DFT results

Q: What does DD-PBE0 on HSE06 geometries give for a nearest-neighbor As_N–As_N pair in gallium nitride (GaN) (charge +1, spin 1/2, about Cs symmetry, nucleus: Ga with 3 N at 1.92 Å and 1 As at 2.34 Å, 2.34 Å from the atom with the most spin, mean of 2 alike)?
A: The nuclear quadrupole coupling constant (NQCC) of gallium-69 is 27.6 MHz and the atomic spin population (Voronoi partitioning) is 0.068 electrons.